Calculated properties

Cu₃BSe₄ [I-42m] by DFT-r2SCAN → mean Bader charge (Cu) 0.47 e, mean Bader charge (B) 0.80 e, mean Bader charge (Se) -0.55 e
CH₅ClNO₃PZn [P2₁/c] by r2SCAN+rVV10 → mean Bader charge (N) -1.13 e, mean Bader charge (H) 0.34 e, mean Bader charge (Zn) 1.35 e, mean Bader charge (C) -0.35 e, mean Bader charge (P) 3.70 e, mean Bader charge (O) -1.52 e
MgGa₂P₂ [P6₃/mmc] by DFT-r2SCAN → mean Bader charge (Mg) 1.67 e, mean Bader charge (Ga) 0.65 e, mean Bader charge (P) -1.48 e
Hf2NbIr [P4/mmm] by DFT-r2SCAN → mean Bader charge (Hf) 1.22 e, mean Bader charge (Nb) -0.52 e, mean Bader charge (Ir) -1.91 e